amorphous In-Ga-Zn oxide (In:Ga:Zn = 2:1:2), 28 In atoms, defect-free, quenched sample 2 by LAK on r²SCAN geometries (remark: such values missed their lab check, which had only other elements; a learned potential made the glass) → average absolute nuclear quadrupole coupling constant C_Q of ¹¹⁵In across all sites 201 MHz, site-averaged magnitude of the ¹¹⁵In NMR quadrupolar coupling C_Q (9 sites with 5 O in the first coordination shell) 189 MHz, site-averaged magnitude of the ¹¹⁵In NMR quadrupolar coupling C_Q (17 sites with 6 O in the first coordination shell) 199 MHz
amorphous multicomponent oxide with In, Ga and Zn cations in a mole ratio of 1:1:2, 18 In atoms, defect-free, melt-quenched sample 4 by r²SCAN with semicore states (remark: such values missed their lab check, which had only other elements; a learned potential made the glass) → average absolute nuclear quadrupole coupling constant C_Q of ¹¹⁵In across all sites 218 MHz, site-averaged magnitude of the ¹¹⁵In NMR quadrupolar coupling C_Q (7 sites with 5 O in the first coordination shell) 265 MHz, site-averaged magnitude of the ¹¹⁵In NMR quadrupolar coupling C_Q (9 sites with 6 O in the first coordination shell) 186 MHz
amorphous InGaZnO4 (cooled at 3 K/ps), 24 In atoms, defect-free, quenched sample 3 by r²SCAN with semicore states (remark: such values missed their lab check, which had only other elements; a learned potential made the glass) → average absolute nuclear quadrupole coupling constant C_Q of ¹¹⁵In across all sites 220 MHz, site-averaged magnitude of the ¹¹⁵In NMR quadrupolar coupling C_Q (9 sites with 5 O in the first coordination shell) 221 MHz, site-averaged magnitude of the ¹¹⁵In NMR quadrupolar coupling C_Q (14 sites with 6 O in the first coordination shell) 212 MHz
amorphous multicomponent oxide with In, Ga and Zn cations in a mole ratio of 1:3:2, undefected by HSE06 on r²SCAN geometries (remark: such values missed their lab check, which had only other elements; a learned potential made the glass) → ¹¹⁵In ⟨abs(C_Q)⟩ (mean over 6 quenched cells) 220 MHz, ¹¹⁵In ⟨abs(C_Q)⟩ (min over 6 quenched cells) 186 MHz, site-averaged absolute QCC (C_Q) of In-115, maximum among 6 quenched structures 265 MHz, scatter (1σ) of the mean size of the quadrupole coupling C_Q of ¹¹⁵In (over 6 quenched samples) 27 MHz
amorphous multicomponent oxide with In, Ga and Zn cations in a mole ratio of 2:2:1, 28 In atoms, defect-free, melt-quenched sample 7 by HSE06 on r²SCAN geometries (remark: such values missed their lab check, which had only other elements; a learned potential made the glass) → average absolute nuclear quadrupole coupling constant C_Q of ¹¹⁵In across all sites 234 MHz, site-averaged magnitude of the ¹¹⁵In NMR quadrupolar coupling C_Q (9 sites with 5 O in the first coordination shell) 312 MHz, site-averaged magnitude of the ¹¹⁵In NMR quadrupolar coupling C_Q (18 sites with 6 O in the first coordination shell) 190 MHz
non-crystalline In-Zn oxide of metal composition In:Zn = 1:3, undefected by r2SCAN meta-GGA (remark: such values missed their lab check, which had only other elements; a learned potential made the glass) → ¹¹⁵In ⟨abs(C_Q)⟩ (mean over 4 quenched cells) 188 MHz, ¹¹⁵In ⟨abs(C_Q)⟩ (min over 4 quenched cells) 179 MHz, site-averaged absolute QCC (C_Q) of In-115, maximum among 4 quenched structures 200 MHz, scatter (1σ) of the mean size of the quadrupole coupling C_Q of ¹¹⁵In (over 4 quenched samples) 9 MHz
amorphous multicomponent oxide with In, Ga and Zn cations in a mole ratio of 4:2:3, 32 In atoms, defect-free, melt-quenched sample 3 by r²SCAN with semicore states (remark: such values missed their lab check, which had only other elements; a learned potential made the glass) → average absolute nuclear quadrupole coupling constant C_Q of ¹¹⁵In across all sites 219 MHz, site-averaged magnitude of the ¹¹⁵In NMR quadrupolar coupling C_Q (3 sites with 4 O in the first coordination shell) 293 MHz, site-averaged magnitude of the ¹¹⁵In NMR quadrupolar coupling C_Q (14 sites with 5 O in the first coordination shell) 232 MHz, site-averaged magnitude of the ¹¹⁵In NMR quadrupolar coupling C_Q (14 sites with 6 O in the first coordination shell) 196 MHz
amorphous multicomponent oxide with In, Ga and Zn cations in a mole ratio of 10:1:1, 60 In atoms, defect-free, melt-quenched sample 2 by LAK on r²SCAN geometries (remark: such values missed their lab check, which had only other elements; a learned potential made the glass) → average absolute nuclear quadrupole coupling constant C_Q of ¹¹⁵In across all sites 195 MHz, site-averaged magnitude of the ¹¹⁵In NMR quadrupolar coupling C_Q (29 sites with 5 O in the first coordination shell) 209 MHz, site-averaged magnitude of the ¹¹⁵In NMR quadrupolar coupling C_Q (28 sites with 6 O in the first coordination shell) 181 MHz